Relaxed structures from a DFT study of B on Si's site next to a vacancy of O in HfSiO4 (I41/amd)

They can include metastable forms, forms that only their symmetry keeps from distorting, and reference structures, such as a clean host or a free molecule. Many lattices were held, and may come from another functional. Learned potentials proposed many of the starting structures, and made any amorphous part.

A supercell with the defect (1 B, 16 Hf, 63 O and 15 Si atoms, charge +1), relaxed in r2SCAN:
95
Lattice="-6.5812 -6.5812 -5.9708 -6.5812 6.5812 5.9708 -6.5812 6.5812 -5.9708" pbc="T T T"
O -13.164 0.432 -10.774
Si -13.161 1.644 -9.687
O -11.942 1.637 -8.614
O -14.375 1.65 -8.599
Hf -9.871 1.596 -8.175
O -9.872 -2.852 -7.82
O -9.871 -0.45 -7.811
O -9.872 3.717 -7.8
O -16.453 3.753 -7.821
O -13.16 3.723 -7.131
Si -9.872 4.993 -6.781
Si -9.872 -1.638 -6.719
Hf -13.195 1.653 -6.693
Si -16.453 4.946 -6.727
O -11.09 1.639 -6.298
O -8.651 1.639 -6.298
O -11.081 5.004 -5.693
O -8.663 5.005 -5.693
O -11.087 -1.646 -5.65
O -8.657 -1.646 -5.649
O -17.66 4.896 -5.635
O -15.246 4.897 -5.635
Hf -6.591 -1.645 -5.225
Si -9.871 1.662 -5.222
Hf -13.153 4.937 -5.232
Hf -6.591 4.937 -5.232
O -6.574 -3.723 -4.801
O -13.189 0.434 -4.814
O -6.553 0.434 -4.813
O -13.154 2.864 -4.805
O -6.587 2.864 -4.805
O -13.16 7.014 -4.803
O -9.871 2.887 -4.154
O -16.453 6.941 -4.152
O -9.872 0.451 -4.137
O -9.871 7.028 -4.134
Hf -16.453 4.883 -3.766
Hf -9.872 -1.629 -3.728
Si -13.183 1.647 -3.731
Si -6.56 1.646 -3.73
Hf -9.872 4.962 -3.749
Si -13.163 8.225 -3.716
O -5.354 -1.657 -3.316
O -7.787 -1.633 -3.328
O -14.381 4.911 -3.316
O -11.944 4.94 -3.332
O -7.799 4.939 -3.332
O -5.362 4.912 -3.315
O -14.412 1.604 -2.666
O -5.331 1.603 -2.664
O -11.966 1.656 -2.65
O -7.776 1.655 -2.65
O -14.381 8.219 -2.644
O -11.948 8.232 -2.627
Si -6.579 -1.646 -2.241
Hf -9.871 1.667 -2.248
Hf -3.29 1.715 -2.173
Si -13.156 4.935 -2.244
Si -6.588 4.935 -2.244
Hf -9.871 8.247 -2.214
O -3.291 -0.415 -1.993
O -9.872 -0.408 -1.815
O -9.871 3.742 -1.797
O -9.871 6.176 -1.816
O -6.593 -0.43 -1.164
O -13.152 3.72 -1.159
O -6.593 3.72 -1.159
O -13.138 6.149 -1.16
O -6.606 6.149 -1.16
O -13.165 10.304 -1.16
Hf -13.156 1.639 -0.739
Hf -6.587 1.639 -0.739
Si -9.872 4.973 -0.739
Hf -13.128 8.234 -0.722
O -11.087 1.626 -0.33
O -8.656 1.626 -0.33
O -4.497 1.658 -0.326
O -2.083 1.659 -0.326
O -11.005 8.333 -0.273
O -8.736 8.338 -0.274
O -11.063 4.984 0.381
O -8.682 4.986 0.381
B -9.87 8.619 0.474
Si -9.871 1.559 0.733
Hf -6.572 4.936 0.746
Si -3.29 1.661 0.769
O -6.587 2.859 1.171
O -9.871 9.166 1.749
O -9.871 2.77 1.833
O -3.29 2.879 1.83
Hf -9.872 4.727 2.224
O -5.375 4.948 2.643
O -7.809 4.926 2.655
Si -6.584 4.935 3.73
O -6.569 6.151 4.807

A supercell with the defect (1 B, 16 Hf, 63 O and 15 Si atoms, charge +1), relaxed in HSE06:
95
Lattice="-6.5812 -6.5812 -5.9708 -6.5812 6.5812 5.9708 -6.5812 6.5812 -5.9708" pbc="T T T"
O -13.164 0.435 -10.776
Si -13.16 1.644 -9.687
O -14.372 1.649 -8.597
O -11.945 1.637 -8.613
Hf -9.872 1.593 -8.172
O -9.871 -2.849 -7.823
O -9.871 -0.452 -7.811
O -9.871 3.719 -7.802
O -16.452 3.757 -7.824
O -13.16 3.727 -7.129
Si -9.871 4.992 -6.78
Si -9.871 -1.639 -6.719
Hf -13.195 1.655 -6.694
Si -16.453 4.947 -6.727
O -11.088 1.639 -6.3
O -8.655 1.639 -6.3
O -11.077 5.001 -5.69
O -8.665 5.001 -5.69
O -11.083 -1.648 -5.648
O -8.659 -1.648 -5.647
O -17.657 4.9 -5.633
O -15.249 4.9 -5.633
Hf -6.59 -1.645 -5.225
Si -9.871 1.661 -5.221
Hf -13.152 4.938 -5.232
Hf -6.591 4.938 -5.232
O -6.575 -3.726 -4.803
O -13.195 0.438 -4.816
O -6.548 0.438 -4.816
O -13.156 2.862 -4.807
O -6.588 2.862 -4.808
O -13.16 7.016 -4.806
O -9.871 2.884 -4.151
O -16.453 6.945 -4.151
O -9.871 0.453 -4.135
O -9.872 7.029 -4.133
Hf -16.453 4.89 -3.768
Hf -9.871 -1.63 -3.728
Si -13.185 1.647 -3.73
Si -6.558 1.648 -3.73
Hf -9.871 4.961 -3.747
Si -13.164 8.225 -3.716
O -5.355 -1.659 -3.317
O -7.783 -1.631 -3.33
O -14.378 4.914 -3.317
O -11.946 4.941 -3.333
O -7.796 4.941 -3.333
O -5.364 4.914 -3.317
O -14.41 1.608 -2.66
O -5.333 1.608 -2.661
O -11.97 1.655 -2.649
O -7.773 1.656 -2.649
O -14.38 8.218 -2.642
O -11.952 8.23 -2.626
Si -6.577 -1.645 -2.241
Hf -9.872 1.666 -2.249
Hf -3.29 1.717 -2.169
Si -13.156 4.936 -2.243
Si -6.587 4.936 -2.243
Hf -9.872 8.247 -2.214
O -3.29 -0.418 -1.991
O -9.871 -0.411 -1.817
O -9.872 3.743 -1.8
O -9.871 6.172 -1.816
O -6.59 -0.432 -1.162
O -13.151 3.724 -1.157
O -6.591 3.724 -1.157
O -13.138 6.147 -1.157
O -6.605 6.147 -1.157
O -13.164 10.308 -1.158
Hf -13.155 1.64 -0.739
Hf -6.588 1.64 -0.739
Si -9.871 4.971 -0.738
Hf -13.129 8.236 -0.723
O -11.085 1.625 -0.332
O -8.658 1.625 -0.332
O -4.493 1.66 -0.328
O -2.087 1.66 -0.327
O -11.002 8.341 -0.282
O -8.741 8.34 -0.282
O -11.059 4.979 0.384
O -8.684 4.979 0.384
B -9.871 8.622 0.468
Si -9.872 1.559 0.732
Hf -6.572 4.937 0.746
Si -3.29 1.661 0.77
O -6.587 2.856 1.168
O -9.872 9.156 1.745
O -9.872 2.766 1.835
O -3.29 2.876 1.833
Hf -9.871 4.717 2.227
O -5.379 4.95 2.641
O -7.807 4.923 2.654
Si -6.584 4.936 3.73
O -6.572 6.149 4.809

A supercell with the defect (1 B, 16 Hf, 63 O and 15 Si atoms, charge +1), relaxed in PBEsol:
95
Lattice="-6.5812 -6.5812 -5.9708 -6.5812 6.5812 5.9708 -6.5812 6.5812 -5.9708" pbc="T T T"
O -13.164 0.43 -10.783
Si -13.162 1.644 -9.686
O -14.379 1.649 -8.588
O -11.942 1.637 -8.604
Hf -9.872 1.596 -8.176
O -9.871 -2.856 -7.827
O -9.872 -0.451 -7.822
O -16.453 3.75 -7.829
O -9.871 3.712 -7.807
O -13.158 3.72 -7.122
Si -9.871 4.994 -6.782
Si -9.871 -1.638 -6.718
Hf -13.197 1.653 -6.692
Si -16.453 4.946 -6.726
O -11.094 1.636 -6.308
O -8.649 1.636 -6.308
O -11.082 5.006 -5.683
O -8.661 5.006 -5.683
O -11.088 -1.647 -5.639
O -8.655 -1.647 -5.639
O -17.663 4.897 -5.626
O -15.243 4.897 -5.626
Hf -6.59 -1.646 -5.225
Si -9.872 1.659 -5.224
Hf -13.152 4.937 -5.232
Hf -6.591 4.937 -5.232
O -6.577 -3.72 -4.809
O -13.191 0.432 -4.822
O -6.552 0.432 -4.822
O -13.151 2.867 -4.813
O -6.592 2.867 -4.814
O -13.16 7.011 -4.812
O -9.871 0.448 -4.128
O -9.872 2.888 -4.147
O -16.453 6.938 -4.14
O -9.872 7.026 -4.124
Hf -16.453 4.877 -3.766
Hf -9.871 4.961 -3.75
Hf -9.871 -1.629 -3.728
Si -13.181 1.647 -3.729
Si -6.562 1.647 -3.729
Si -13.162 8.225 -3.715
O -5.35 -1.654 -3.326
O -7.788 -1.634 -3.336
O -14.383 4.911 -3.324
O -11.941 4.941 -3.341
O -7.802 4.941 -3.341
O -5.36 4.911 -3.324
O -14.413 1.604 -2.654
O -5.33 1.605 -2.654
O -11.963 1.655 -2.64
O -7.781 1.657 -2.64
O -14.383 8.218 -2.633
O -11.946 8.23 -2.617
Si -6.577 -1.646 -2.241
Hf -9.872 1.666 -2.248
Hf -3.29 1.714 -2.174
Si -13.155 4.935 -2.243
Si -6.588 4.935 -2.243
Hf -9.872 8.247 -2.214
O -3.29 -0.413 -2.005
O -9.871 -0.406 -1.824
O -9.872 3.738 -1.812
O -9.871 6.178 -1.825
O -6.592 -0.428 -1.154
O -13.167 10.301 -1.151
O -13.151 3.718 -1.149
O -6.591 3.718 -1.149
O -13.136 6.151 -1.149
O -6.607 6.152 -1.149
Hf -13.157 1.639 -0.739
Hf -6.587 1.64 -0.739
Si -9.871 4.97 -0.742
Hf -13.128 8.234 -0.721
O -11.09 1.627 -0.339
O -8.654 1.627 -0.339
O -4.499 1.659 -0.335
O -2.082 1.658 -0.335
O -11.009 8.339 -0.277
O -8.735 8.339 -0.277
O -11.064 4.98 0.387
O -8.679 4.979 0.387
B -9.872 8.626 0.473
Si -9.872 1.557 0.734
Hf -6.572 4.936 0.746
Si -3.291 1.662 0.77
O -6.585 2.861 1.161
O -9.872 2.769 1.845
O -3.291 2.882 1.841
O -9.872 9.169 1.756
Hf -9.871 4.728 2.22
O -7.812 4.927 2.645
O -5.373 4.948 2.634
Si -6.585 4.935 3.73
O -6.57 6.153 4.817

A supercell with the defect (1 B, 16 Hf, 63 O and 15 Si atoms, charge +1), relaxed in RPBE:
95
Lattice="-6.5812 -6.5812 -5.9708 -6.5812 6.5812 5.9708 -6.5812 6.5812 -5.9708" pbc="T T T"
O -13.165 0.426 -10.771
Si -13.162 1.644 -9.685
O -11.938 1.638 -8.614
O -14.383 1.65 -8.596
Hf -9.872 1.6 -8.177
O -9.871 -2.858 -7.818
O -9.871 -0.446 -7.814
O -16.452 3.742 -7.816
O -9.871 3.714 -7.8
O -13.156 3.716 -7.133
Si -9.871 4.997 -6.786
Si -9.871 -1.637 -6.72
Hf -13.197 1.65 -6.691
Si -16.452 4.944 -6.725
O -11.098 1.639 -6.298
O -8.646 1.638 -6.298
O -11.092 -1.646 -5.65
O -8.651 -1.646 -5.65
O -11.085 5.012 -5.696
O -8.657 5.013 -5.696
O -17.666 4.891 -5.634
O -15.239 4.891 -5.634
Hf -6.591 -1.645 -5.225
Si -9.872 1.661 -5.223
Hf -13.152 4.937 -5.232
Hf -6.591 4.937 -5.232
O -6.575 -3.716 -4.799
O -13.184 0.427 -4.813
O -6.559 0.427 -4.813
O -13.152 2.869 -4.803
O -6.591 2.87 -4.804
O -13.159 7.008 -4.801
O -9.872 2.894 -4.157
O -16.453 6.938 -4.15
O -9.871 0.446 -4.138
O -9.872 7.025 -4.135
Hf -16.453 4.873 -3.767
Hf -9.871 4.963 -3.751
Hf -9.871 -1.628 -3.728
Si -13.18 1.645 -3.73
Si -6.563 1.645 -3.73
Si -13.162 8.225 -3.714
O -7.793 -1.635 -3.326
O -5.348 -1.645 -3.316
O -14.387 4.908 -3.314
O -11.937 4.939 -3.332
O -7.805 4.939 -3.332
O -5.356 4.908 -3.314
O -14.417 1.593 -2.669
O -5.326 1.593 -2.669
O -7.785 1.658 -2.65
O -11.958 1.657 -2.65
O -14.387 8.219 -2.644
O -11.942 8.231 -2.626
Si -6.578 -1.646 -2.241
Hf -9.872 1.668 -2.246
Hf -3.29 1.711 -2.18
Si -13.155 4.934 -2.244
Si -6.588 4.934 -2.244
Hf -9.872 8.244 -2.212
O -3.29 -0.409 -2.004
O -9.871 -0.404 -1.812
O -9.871 3.736 -1.793
O -9.871 6.18 -1.823
O -6.599 -0.425 -1.163
O -13.148 3.714 -1.16
O -6.595 3.714 -1.16
O -13.137 6.154 -1.162
O -6.605 6.155 -1.162
O -13.168 10.297 -1.162
Hf -13.157 1.638 -0.738
Hf -6.587 1.639 -0.739
Si -9.871 4.977 -0.741
Hf -13.128 8.232 -0.72
O -11.093 1.629 -0.328
O -8.65 1.629 -0.328
O -4.503 1.657 -0.327
O -2.077 1.656 -0.327
O -11.011 8.312 -0.257
O -8.732 8.311 -0.256
O -11.066 5.005 0.38
O -8.676 5.005 0.38
B -9.872 8.605 0.483
Si -9.872 1.562 0.736
Hf -6.571 4.936 0.746
Si -3.29 1.663 0.768
O -6.587 2.865 1.172
O -9.872 2.783 1.831
O -3.291 2.886 1.829
O -9.872 9.165 1.757
Hf -9.871 4.746 2.218
O -5.369 4.946 2.644
O -7.814 4.936 2.654
Si -6.583 4.935 3.729
O -6.563 6.156 4.808
